Calculated properties

According to PBEsol+DMFT, NaRhSe2 (R3m) has a largest screened d-shell local moment in the paramagnetic phase of 0.033 μ_B and a largest instantaneous d-shell magnetic moment of 1.162 μ_B.
According to HSE06, Ga3Al2Bi4Sb (P1) has a calculated bandgap of 0.00 eV.
According to GGA-PBEsol, ScGaBi2S6 (Pm) has a V/N of 24.0 Å^3/atom.
According to LMBJ, TlSbTeO6 (P312) has a me* of 0.51 mₑ.
According to BEEF-vdW, Sr2AgMg (Amm2) has an average DOS within approximately ±0.2 eV of the Fermi level of 0.763 states/eV per atom and an average Fermi velocity of 4.322 10⁵ m/s.
According to LDA, Sc3AlO (P6_3/mmc) has a ΔEf of -1.63 eV/atom.
At the HSE06 level, Ta2NbCN2 (Pm) shows a calculated bandgap of 0.00 eV.
According to HSE06, LaYO3 (lanthanum yttrium oxide) (Imma) has a calculated bandgap of 5.21 eV.
According to PET-OMAD-S (machine-learned potential), Sc3SbTe2 (Immm) has a V/N of 24.4 Å^3/atom.
At the TPSS level, NiPdAu2Sn8 (I4/mmm) shows a calculated bandgap of 0.00 eV.
According to r²SCAN, AgNi2AlO4 (I-42m) (+2.4% biaxial strain parallel to (110)) has an out-of-plane strain ε⊥ for the (110) orientation of -3.454 %.
At the AM05 level, Ti3Os (Immm) (remark: doubtful: it includes the strain energy of another functional's geometry) shows a ΔEf of -0.39 eV/atom.